First-principles data

Ni(TMEDA)Cl2 + SiH2Cl2 → NiH(TMEDA)Cl + SiHCl3 (ligand exchange, gas phase), tmeda: tetramethylethylenediamine by r2SCAN-D4//ωB97X-D3(BJ) (remark: not checked against measurements; the saddle lies below the separated products) -> activation enthalpy at 298 K relative to the separated reactants on the triplet surface 24.9 kJ/mol
HPO4²⁻ binding to [In(H2O)6]³⁺ in water to give [In(HPO4)(H2O)5]⁺ with release of H2O, ligand, in any protonation state: phosphate by ωB97M-V/C-PCM//B3LYP-D4 with no outer waters (remark: the same calculation in ωB97M-V/SMD missed its lab check) -> log K for binding at 25 °C 36.4
Al(CH3CH(CH2)CH3)2(Me-amd)* → Al(CH3CH(CH2)CH3)2* + Me-amd* on the Al/Ni-terminated NiAl(110) surface, Me-amd: N,N'-dimethylacetamidinate by rev-vdW-DF2 (remark: this method puts whole depositions too far uphill) -> energy of reaction with all species adsorbed separately -0.05 eV
rhombohedral IGZO [#160], substitutional Se on the O site, ordered structure, O site coordinated by 1 Ga and 3 Zn, neutral charge state by DFT (PBEsol) (remark: its small supercell probably lowers the symmetry) -> on-site spring constant k_min of selenium in the most compliant direction 12.7 eV/Å², intermediate principal value of the onsite force-constant tensor Φii of the selenium atom 13.9 eV/Å², maximum principal value of the onsite force-constant tensor Φii of the selenium atom 13.9 eV/Å²